crystal  symmetry  functional  result
CsV₃O₈  P2₁/m, monoclinic  r²SCAN+rVV10  surface energy weighted by Wulff facet area fractions 0.42 J m⁻²; Wulff area ratio A_{hkl}/A_total for the dominant form 32 %; equilibrium crystal shape (ECS) flatness 1.66; elongation of the Wulff shape 1.01; Wulff crystal sphericity 0.89; formation energy of a 5 nm nanoparticle -2.527 eV/atom
TlAlAs2  P-4m2  r²SCAN+rVV10  elastic shear modulus 31 GPa; Young's modulus 80 GPa